DFT results

We ran harmonic transition-state theory on RPBE//rev-vdW-DF2 on the IrCl(CO)* → IrCl* + CO* step on a mixed Al/Ir-terminated IrAl(110) slab carrying 4.9 co-adsorbed I per nm² (1.02 nm² cell) and found that its 200 °C forward rate constant, log10(k/s⁻¹) is -6.1, its 300 °C forward rate constant, log10(k/s⁻¹) is -2.8, its 400 °C forward rate constant, log10(k/s⁻¹) is -0.4 and its log₁₀(k_−1/s⁻¹), reverse step, per site with θ = 1 for each reacting adsorbate, T = 300 °C is -4.1.
When HCOO adsorbed on Ru(0001) precovered with 1.9 (MeCp) per nm² (1.59 nm² cell) is calculated with rev-vdW-DF2 (remark: this method missed its lab check on clean surfaces; the clean surface's cell may differ in width), the adsorption energy penalty vs. the clean surface (positive = weaker binding) is -0.24 eV.
When the gas-phase silylation MoH2(EtCp)2 + SiH4 → MoH2(EtCp)(SiH3) + EtCpH (EtCpH: 1-ethylcyclopentadiene) is calculated with transition-state theory with Eckart tunneling on ωB97M-V//ωB97X-D3(BJ) (remark: not checked against measurements; part of the path wasn't followed, so the barrier may be higher; needs a change of spin, so may be far slower), the log10 of the per-collision reaction probability for the singlet pathway at 100 °C in the high-pressure limit is -31.3, the log10 of the per-collision reaction probability for the singlet pathway at 200 °C in the high-pressure limit is -24.2, the log10 of the per-collision reaction probability for the singlet pathway at 300 °C in the high-pressure limit is -20.5 and the log10 of the per-collision reaction probability for the singlet pathway at 400 °C in the high-pressure limit is -18.0.
We ran optB88-vdW//rev-vdW-DF2 on the decomposition of chemisorbed or physisorbed SiI$_{2}$ to surface-bound SiI and I on Co/Si-terminated CoSi$_{2}$(110) (remark: not checked against measurements; an adsorbate has partly split) and found that its reaction energy with each species adsorbed separately is -0.44 eV.
We ran rev-vdW-DF2 on NbI$_{5}$* → NbI$_{4}$* + I* on NbSi$_{2}$(10$\bar{1}$2), Si-terminated, 6.5 CH$_{3}$ nm⁻² precoverage (1.53 nm² cell) (remark: this method missed its lab check on clean surfaces' barriers; the surface itself rearranges; includes a transfer of charge that depends on the cell, and is probably overstated; the barrier may be far too high, as the path may not begin at the reactant's lowest pose; the layer rearranges into a higher form than its reference, and a lower one may exist; may include a further rebuilding of the surface) and found that its energy barrier for the surface reaction from the adsorbed initial state is 1.97 eV.
When a substitutional vanadium impurity at the gallium site in zinc-blende GaAs (space group F$\bar{4}$3m) (charge -1, spin 3/2, about C3v symmetry, nucleus: As with 4 Ga at 2.44 to 2.45 Å, 6.31 Å from the atom with the most spin, mean of 3 alike) is calculated with DD-PBE0 on HSE06 geometries, the spin-up minus spin-down electron count in the atom's Voronoi cell is 0.012 electrons.
We ran r²SCAN+rVV10 on a Cl atom (bonded to 2 Al of the surface) of the adsorbed product of the step TiCl4 → TiCl3* + Cl* on clean AlN(10$\bar{1}$0) surface (coverage 1.08 per nm²) (remark: the product may have lower forms) and found that its shortest adsorbate–surface Cl–Al distance is 2.33 Å, its distance from Cl to the farthest surface Al atom bonded to it is 2.49 Å and its height h above the top non-H atom of the adsorbate-free slab is 1.9 Å.
We ran DFT-HSE06 on a pair made of a substitutional phosphorus impurity at the nitrogen site and a substitutional phosphorus impurity at the nitrogen site (P$_\text{N}$–P$_\text{N}$) in hexagonal GaN (charge +1, spin 1/2, about Cs symmetry, nucleus: Ga with 3 N at 1.92 to 1.93 Å and 1 P at 2.24 Å, 2.24 Å from the atom with the most spin, mean of 2 alike) (remark: this charge is never the stable one) and found that its nuclear quadrupole coupling constant (NQCC) of gallium-69 is 14.9 MHz, its asymmetry parameter η is 0.08, its spin-up minus spin-down electron count in the atom's Voronoi cell is 0.000 electrons, its N$_{s}$↑ − N$_{s}$↓ in the atom's PAW sphere is -0.001 electrons, its l = 1 component of the spin population in the atom's PAW sphere is -0.004 electrons and its N$_{d}$↑ − N$_{d}$↓ in the atom's PAW sphere is 0.002 electrons.
We ran DFT-PBEsol on monoclinic (P21/c) Hf0.5Zr0.5O2 with Ca on 3.12% of the cation sites and Ta on 6.25% of the cation sites (stress-free, one quasi-random Zr15Hf14Ta2CaO64 cell) (remark: not checked against measurements) and found that its shortest pseudocubic lattice parameter is 5.110 Å, its intermediate pseudocubic lattice constant is 5.194 Å and its long-axis lattice parameter of the pseudocubic cell is 5.281 Å.
We ran RPBE//r²SCAN+rVV10 on the ligand transfer F* + Al(CH3)3 → CH3* + AlF(CH3)2, which hands CH3 to a top In atom (originally bonded to 3 O and 3 F) on F-covered bixbyite In$_{2}$O$_{3}$(111) with 3.4 F atoms per nm² (1.78 nm² cell) (remark: r2SCAN+rVV10 missed its lab check on barriers; a higher saddle may lie on the way; the reagent may bind far more strongly at the surface's O) and found that its reaction barrier with respect to the adsorbed reactant is 0.82 eV and its overall barrier including desorption (largest rise from any state to a later one) is 1.17 eV.
We ran r²SCAN ΔSCF on HSE06 geometries on an O atom (bonded to 2 Ga at 1.86 to 1.93 Å and 1 Hf at 2.09 Å; 2.9 Å from the defect's centre; 0.7 Å into the amorphous InGa3Zn2O8 from the interface) at a Ga vacancy with added 2 H (charge -1; 2.9 Å into the amorphous InGa3Zn2O8 from the interface) in a stack of amorphous HfO$_{2}$ film on amorphous InGa$_{3}$Zn$_{2}$O$_{8}$ (remark: atoms' shifts narrowly missed their lab check; one small model of the interface; includes a wider rearrangement of the stack) and found that its O 1s CLS vs. mean BE inside defect-free a-InGa$_{3}$Zn$_{2}$O$_{8}$ is -0.05 eV.
When a surface O atom (bonded to 2 Al, and to Al of the adsorbate; accepting an H bond from O; level with the adsorbate-free surface's top heavy atom) beside the adsorbed product of the step O-AlEt2* + O3 → O-AlEt(CH2CH2-OOOH)* (earlier: AlEt3 monomer binds at O-H and loses Et as C2H6) on hydroxylated α-Al2O3(0001), with 15.3 bridging OH per nm² (coverage 0.73 per nm²) is calculated with PBEsol ΔSCF on r²SCAN+rVV10 geometries (remark: its lab check passed, but had no case like this; the product may have lower forms), the binding energy E$_{b}$ of the oxygen 1s level with respect to the vacuum level of the surface without adsorbates (calibrated to one measured line) is 533.92 eV and the O 1s chemical shift referenced to the substrate's own O 1s line is -0.42 eV.
We ran RPBE//rev-vdW-DF2 on the reaction Hf(NH3)Cp2* → HfCp2* + NH3* on Hf/N-terminated HfN(100) (remark: this method puts whole depositions too far uphill) and found that its reaction energy with each species adsorbed separately is -0.74 eV.
We ran r²SCAN+rVV10 on an isolated Au adatom on Ta(110) under 3% biaxial compressive strain and found that its d$_{min}$(adatom–Ta) at the lowest-energy adsorption site is 2.67 Å, its z$_{ad}$ − z$_{top}$(clean) at the lowest-energy site is 2.06 Å, its Bader charge in the most favourable adsorption site is -0.71 e and its absolute value of the Hirshfeld-projected spin moment on the adatom, most stable site is 0.00 μ_B.
When an O vacancy with one H 3.1 Å away (charge 0; as a hydroxyl; the missing O was bonded to 1 In and 2 Ga; the metals nearest to the vacant site are Ga at 1.5 Å, Ga at 1.5 Å, Ga at 3.0 Å, In at 3.0 Å and In at 3.4 Å) in amorphous In-Ga oxide (In:Ga = 1:5) is calculated with DFT-HSE06 (remark: not checked against measurements; a learned potential made the glass), the energy relative to the average of the two neighboring charge states (positive if this form is never stable) is 0.95 eV.
We ran r²SCAN on r²SCAN+rVV10 geometries on a C atom (bonded to O and 3 C) of intact adsorbed tBuOH on bare Cu(111) slab (coverage 1.14 per nm²) (remark: the hole is probably overscreened in this small cell) and found that its QTAIM charge of C in the presence of the core hole, including the hole's charge is -0.61 e and its adsorbate Bader electron gain in the core-hole state (overstates charge transfer) is 0.36.